Simulation summary

| crystal | space group | case | theory | remark | WF [eV] |
|---|---|---|---|---|---|
| AsFe2Ni | I4/mmm, no. 139 | (100) facet, d_slab = 3.5 Å | r2SCAN | - | 4.31 |
| Cu3Ir | R-3m, no. 166 | (11-20) facet, d_slab = 5.2 Å | r2SCAN+SOC | - | 4.66 |
| Ag2Co2Cu | C2/m, no. 12 | (001) facet, d_slab = 16.6 Å | HSE12s | doubtful | 4.09 |
| AgAuMg2 | Fm-3m, no. 225 | (110) facet, d_slab = 11.5 Å | PBEsol | - | 4.11 |